First-principles data

Calculations on an O atom (bonded to 1 H at 1.00 Å, 1 C at 1.52 Å and 1 Si at 1.84 Å; bonded to the added H; 1.1 Å into the amorphous SiO2 from the interface) at interstitial H (charge +1; 1.3 Å into the amorphous SiO2 from the interface) in a stack of SiO2 on 4H-SiC(1-100) with HSE06 ΔSCF (remark: atoms' shifts narrowly missed their lab check; one small model of the interface) yield an EB − ⟨EB⟩ for O 1s (average taken inside the amorphous SiO₂ without the defect) of 2.75 eV.

With LAK ΔSCF on r2SCAN geometries, we obtain for an O atom (neighbours In at 2.04 Å (which has 4 O), In at 2.11 Å (6 O), In at 2.20 Å (5 O); 2.5 Å from the defect) at interstitial H (charge -1; as H on metal; nearest metals In at 1.8 Å, In at 1.8 Å, In at 3.2 Å, In at 3.5 Å and In at 3.6 Å) in amorphous In-Zn mixed oxide with a molar In-to-Zn ratio of 2:1 (remark: not checked against measurements; a learned potential made the glass; usually not the lowest form at this charge; includes a lasting rearrangement of the glass; without the cell's charged background, about 0.2 eV higher per unit of positive charge) an oxygen 1s core-level binding energy minus its mean value in the film without defects of -0.54 eV.

With HSE06 ΔSCF on r2SCAN geometries, we obtain for a nearest-neighbor Zr_{Sc}–Zr_{Sc} pair in bixbyite scandium oxide (charge -2, on the Sc site with 6 O at 2.08 to 2.16 Å, atom: O with 2 Sc at 2.01 to 2.15 Å and 2 Zr at 2.04 to 2.14 Å, 2.0 Å from the defect) (remark: such values missed their lab check) an O 1s core-level binding energy shift from the defect-free crystal of -0.22 eV.

Calculations on an O atom (bonded to 2 Si at 1.65 to 1.67 Å with an angle of 138°; 2.4 Å from the defect's centre; 0.1 Å into the Si0.75Ge0.25 from the Si0.75Ge0.25/SiO2 interface at the channel's upper face) at a Si dangling bond (backed by one Ge, one O and one Si) with added Br (charge 0; 0.2 Å into the Si0.75Ge0.25 from the Si0.75Ge0.25/SiO2 interface at the channel's upper face) in a stack of HfO2/SiO2 on Si0.75Ge0.25(001) strained to Si with HSE06 ΔSCF (remark: atoms' shifts narrowly missed their lab check; one small model of the interface; the alloy is an ordered stand-in) yield a ΔEB(O 1s) relative to the same atom in the defect-free system of 0.17 eV.

Calculations on an O atom (bonded to 1 Si at 1.60 Å and 1 La at 2.20 Å with an angle of 137°; bonded to the added La; 4.5 Å into the amorphous SiO2 from the electrode's outer plane) at La on Si's site (3.0 Å into the amorphous SiO2 from the electrode's outer plane) in a stack of W(110)/a-SiO₂/W(110) MIM structure with 1.8 added oxygen atoms per nm² with LAK ΔSCF on r2SCAN geometries (remark: atoms' shifts narrowly missed their lab check; one small model of the interface; the stack has a lower, rebuilt form; includes a wider rearrangement of the stack; atoms move off their sites) yield a ΔEB(O 1s) relative to the same atom in the defect-free system of -2.09 eV.

Calculations on an O atom (bonded to 2 Si at 1.62 to 1.64 Å with an angle of 146°; 1.8 Å from the defect's centre; 2.6 Å into the amorphous SiO2 from the interface) at interstitial H (charge +1; 1.7 Å into the amorphous SiO2 from the interface) in a stack of monoclinic HfO₂(001) slab supported on non-crystalline SiO₂ with r2SCAN ΔSCF on HSE06 geometries (remark: atoms' shifts narrowly missed their lab check; one small model of the interface) yield a ΔEB(O 1s) relative to the same atom in the defect-free system of 0.83 eV.

Calculations on a nearest-neighbor In_{Hf}–In_{Hf} pair in baddeleyite-type hafnium oxide (charge 0, atom: O with 1 O at 1.50 Å, 1 In at 2.16 Å and 1 Hf at 2.22 Å, 2.2 Å from the defect) with HSE06 ΔSCF on r2SCAN geometries (remark: such values missed their lab check) yield an O 1s binding energy shift with respect to the corresponding site in the pristine bulk of 2.53 eV and an O 1s XPS chemical shift vs. the mean of all oxygen sites in the defect-free crystal of 2.27 eV.

With PBEsol ΔSCF on r2SCAN geometries, we obtain for an O atom (bonded to 3 Hf at 2.03 to 2.08 Å; 0.2 Å from the defect's centre; 4.2 Å into the monoclinic HfO2(010) from the electrode's outer plane) at an O vacancy (4.1 Å into the monoclinic HfO2(010) from the electrode's outer plane) in a stack of TiN(001)/m-HfO₂(010)/TiN(001) stack with 7.5 extra O atoms per nm² (remark: atoms' shifts narrowly missed their lab check; one small model of the interface; includes a wider rearrangement of the stack; atoms move off their sites; the defect has rebonded away from its first site; a lower structure may be missing; the shift's zero is unsure by a few tenths of an eV) an O 1s binding energy shift referenced to the average in defect-free monoclinic HfO₂(010) at 3–5.5 Å from the metal of 0.00 eV, an O 1s core-level shift in the initial-state approximation, referenced to the average over sites 3–5.5 Å from the metal in defect-free m-HfO₂(010) of -0.06 eV and a final-state binding-energy shift ΔE_final of O 1s w.r.t. the site average in pristine m-HfO₂(010) at a distance of 3 to 5.5 Å from the metal of 0.06 eV.

Calculations on an O atom (bonded to C and Hf; O-C 1.42 Å, O-Hf 1.94 Å) of intact adsorbed Hf(OtBu)4 on amorphous Al2O3 with 7.2 OH per nm² (coverage 0.45 per nm²) with PBEsol ΔSCF on r2SCAN+rVV10 geometries (remark: not checked against measurements; one small patch, and a learned potential made the glass; the surface is metastable, as it has a lower form; partly dissociated, with a bond stretched by over 18%; a bond of the surface opens) yield a core-level O 1s binding-energy shift (relative to O bonded to C and Hf in gaseous Hf(OtBu)4) of -0.21 eV.

With LAK ΔSCF on r2SCAN geometries, we obtain for an O atom (of a hydroxyl; neighbours In at 2.09 Å (which has 5 O), In at 2.16 Å (6 O); H at 0.978 Å; 0.98 Å from the defect) at an O vacancy holding two H (charge +2; as one H on metal and a hydroxyl; the missing O was bonded to 2 In and 1 Zn; nearest metals Zn at 1.8 Å, In at 2.2 Å, In at 2.5 Å, In at 3.4 Å and In at 3.4 Å) in amorphous In-Zn mixed oxide with a molar In-to-Zn ratio of 5:1 (remark: a learned potential made the glass; without the cell's charged background, about 0.2 eV higher per unit of positive charge) an oxygen 1s core-level binding energy minus its mean value in the film without defects of 1.89 eV.

Calculations on a nearest-neighbor Oᵢ–Zr_{La} pair in A-lanthanum oxide (charge -1, atom: O with 1 Zr at 1.94 Å, 1 O at 2.42 Å and 3 La at 2.53 Å, part of the defect) with r2SCAN ΔSCF (remark: such values missed their lab check) yield an O 1s XPS chemical shift vs. the mean of all oxygen sites in the defect-free crystal of -0.42 eV, an initial-state term of ΔEB(O 1s) (reference: mean over O sites in the perfect lattice) of -0.61 eV and a final-state term of the O 1s CLS (referenced to the mean of all O sites in the defect-free bulk) of 0.19 eV.

Calculations on an O atom (bonded to 3 Al at 1.79 to 1.97 Å; 2.6 Å from the defect's centre; 3.8 Å into the amorphous Al2O3 from the electrode's outer plane) at F on O's site (2.1 Å into the amorphous Al2O3 from the electrode's outer plane) in a stack of TaN(001)–amorphous Al₂O₃–TaN(001) junction with O added at an areal density of 4.8 nm⁻² with PBEsol ΔSCF on r2SCAN geometries (remark: atoms' shifts narrowly missed their lab check; one small model of the interface; the stack has a lower, rebuilt form; the shift's zero is unsure by a few tenths of an eV) yield an O 1s XPS chemical shift from the mean binding energy 3–5.5 Å from the metal electrode in defect-free amorphous Al₂O₃ of -0.06 eV, an initial-state contribution to the O 1s core-level shift relative to the average line 3 to 5.5 Å from the metal in defect-free amorphous Al₂O₃ of 0.09 eV and an O 1s ΔBE, final-state part (ref. mean line 3–5.5 Å from the metal in defect-free a-Al₂O₃) of -0.15 eV.

With r2SCAN ΔSCF, we obtain for a hydroxyl's O at interstitial H (charge -1; with two electrons trapped on metals) in a-InGaZnO₄ at a low density of 4.75 g/cm³ (remark: a learned potential made the glass; without the cell's charged background, about 0.2 eV higher per unit of positive charge; some sites may ionize in a larger cell; some sites aren't minima in HSE06; some sites include a lasting rearrangement of the glass; most sites are probably less stable than at charge +1) an O 1s core-level binding energy shift relative to the O average in the defect-free film, averaged over the 7 sites bonded to 1 In and 1 Zn of 0.64 eV and an O 1s core-level binding energy shift relative to the O average in the defect-free film, averaged over the 4 sites bonded to 1 In and 2 Zn of 1.56 eV.

With HSE06 ΔSCF, we obtain for an O atom (bonded to 3 Al at 1.77 to 1.97 Å; 2.8 Å from the defect's centre; 2.6 Å into the amorphous Al2O3 from the interface) at an O vacancy (charge 0; 4.2 Å into the amorphous Al2O3 from the interface) in a stack of amorphous In₃GaZn₂O₈ with an amorphous Al₂O₃ overlayer (remark: atoms' shifts narrowly missed their lab check; one small model of the interface) an EB − ⟨EB⟩ for O 1s (average taken inside the amorphous Al₂O₃ without the defect) of 0.05 eV.

Calculations on an O atom (of a hydroxyl; neighbours Ga at 1.83 Å (which has 4 O), In at 2.19 Å (6 O); H at 0.974 Å; 0.97 Å from the defect) at interstitial H (charge -1; as a hydroxyl; nearest metals Ga at 2.5 Å, In at 2.7 Å, Ga at 2.8 Å, Ga at 3.0 Å and In at 3.1 Å) in amorphous In-Ga mixed oxide with a molar In-to-Ga ratio of 1:2 with r2SCAN ΔSCF (remark: a learned potential made the glass; metals trap two of the electrons, and in HSE06 such forms are almost never as stable as charge +1; without the cell's charged background, about 0.2 eV higher per unit of positive charge) yield an oxygen 1s core-level binding energy minus its mean value in the film without defects of 1.04 eV.

With r2SCAN ΔSCF on HSE06 geometries, we obtain for an O atom (bonded to 2 Ge at 1.73 to 1.78 Å with an angle of 125°; 3.7 Å from the defect's centre; 1.7 Å into the amorphous GeO2 from the interface) at a Ge dangling bond (backed by three Ge) (charge -1; 0.3 Å into the amorphous GeO2 from the interface) in a stack of (001)Ge/GeO₂ structure (model no. 2) (remark: atoms' shifts narrowly missed their lab check; one small model of the interface) a ΔEB(O 1s) relative to the same atom in the defect-free system of -0.56 eV.

Calculations on an O atom (bonded to 3 Hf at 2.01 to 2.17 Å; 3.9 Å from the defect's centre; 3.0 Å into the amorphous HfO2 from the interface) at an O vacancy with added 2 F (charge 0; 0.3 Å into the amorphous HfO2 from the interface) in a stack of amorphous InGa₃Zn₂O₈ with an amorphous HfO₂ overlayer with r2SCAN ΔSCF on HSE06 geometries (remark: atoms' shifts narrowly missed their lab check; one small model of the interface) yield a ΔEB(O 1s) relative to the same atom in the defect-free system of -0.58 eV.

Calculations on an O atom (bonded to 1 Zn at 1.97 Å and 2 Hf at 2.00 to 2.18 Å; 3.5 Å from the defect's centre; 1.2 Å into the amorphous HfO2 from the interface) at an O vacancy (charge 0; 2.0 Å into the amorphous InGaZn4O7 from the interface) in a stack of amorphous InGaZn₄O₇ with an amorphous HfO₂ overlayer with HSE06 ΔSCF (remark: atoms' shifts narrowly missed their lab check; one small model of the interface; includes a wider rearrangement of the stack; atoms move off their sites) yield a ΔEB(O 1s) relative to the same atom in the defect-free system of 0.81 eV.

Calculations on an O atom (bonded to 3 Hf at 2.04 to 2.31 Å; 5.0 Å from the defect's centre; 4.2 Å into the amorphous HfO2 from the interface) at an O vacancy (charge 0; 0.4 Å into the amorphous HfO2 from the interface) in a stack of amorphous In₃GaZn₂O₈ with an amorphous HfO₂ overlayer with PBEsol ΔSCF on HSE06 geometries (remark: atoms' shifts narrowly missed their lab check; one small model of the interface) yield a ΔEB(O 1s) relative to the same atom in the defect-free system of 0.04 eV, an initial-state term of ΔEB(O 1s) relative to the same atom in the defect-free model of 0.07 eV and an O 1s chemical shift due to final-state effects, relative to the same atom in the defect-free system of -0.03 eV.

Calculations on an O atom (in C2H7NOSb; bonded to H and Sb; accepting an H bond from O) of the adsorbed product of the step O-Sb(NMe2)2* + H2O → O-Sb(NMe2)(OH)* + HNMe2 (earlier: Sb(NMe2)3 binds at O-H and loses NMe2 as HNMe2) on α-cristobalite SiO₂(101) slab with single (Q3) silanols at a coverage of 4.9 nm⁻² (surface coverage 0.61 nm⁻²) with r2SCAN ΔSCF on r2SCAN+rVV10 geometries (remark: not checked against measurements; the product may have lower forms; less sure, as electrons probably drifted into a level that the hole pulls down) yield an O 1s CLS relative to O coordinated to 2 H in an isolated H₂O molecule of -1.74 eV and a final-state relaxation contribution to the O 1s chemical shift from oxygen bonded to 2 hydrogen atoms in the free H₂O molecule of -2.82 eV.

Calculations on an O atom (neighbours Ga at 1.88 Å (which has 4 O), Zn at 1.90 Å (3 O), Zn at 1.94 Å (4 O), Zn at 2.31 Å (5 O); 2.48 Å from the defect) at an O vacancy holding one H (charge +1; as H on metal; the missing O was bonded to 1 Ga and 2 Zn; nearest metals Ga at 1.7 Å, Zn at 2.0 Å, Zn at 2.1 Å, Ga at 3.0 Å and Zn at 3.4 Å) in amorphous Ga-Zn mixed oxide with a molar Ga-to-Zn ratio of 1:2 with HSE06 ΔSCF on r2SCAN geometries (remark: not checked against measurements; a learned potential made the glass; without the cell's charged background, about 0.2 eV higher per unit of positive charge) yield an oxygen 1s core-level binding energy minus its mean value in the film without defects of 0.32 eV.

Calculations on an O atom (neighbours Zn at 1.90 Å (which has 3 O), Zn at 1.98 Å (4 O), Zn at 2.02 Å (4 O), In at 2.44 Å (6 O); 2.45 Å from the defect) at an O vacancy (charge +2; the missing O was bonded to 4 Zn; nearest metals Zn at 2.0 Å, Zn at 2.1 Å, Zn at 2.3 Å, Zn at 2.5 Å and Zn at 3.3 Å) in amorphous In-Zn mixed oxide with a molar In-to-Zn ratio of 1:5 with HSE06 ΔSCF on r2SCAN geometries (remark: not checked against measurements; a learned potential made the glass; includes a lasting rearrangement of the glass; without the cell's charged background, about 0.2 eV higher per unit of positive charge) yield an oxygen 1s core-level binding energy minus its mean value in the film without defects of 0.58 eV.

Calculations on an O atom (neighbours Zn at 1.97 Å (which has 4 O), Zn at 2.10 Å (5 O), In at 2.10 Å (6 O), In at 2.15 Å (5 O)) in amorphous oxide with a metal composition of In:Ga:Zn = 5:1:3 (no defects, quench #6) with r2SCAN ΔSCF (remark: not checked against measurements; a learned potential made the glass) yield an oxygen 1s core-level binding energy minus its mean value in the film without defects of -0.06 eV.

With HSE06 ΔSCF on r2SCAN+rVV10 geometries, we obtain for an O atom (bonded to O, and to Ga of the surface) of intact adsorbed O3 on clean In₀.₅Ga₀.₅As(110) surface (surface coverage 0.69 nm⁻²) (remark: not checked against measurements; the alloy is an ordered stand-in; at best metastable, as a reacted form is lower; less sure, as electrons probably drifted into a level that the hole pulls down) an O 1s BE shift (reference: O attached to O in O₃ vapor) of -6.05 eV.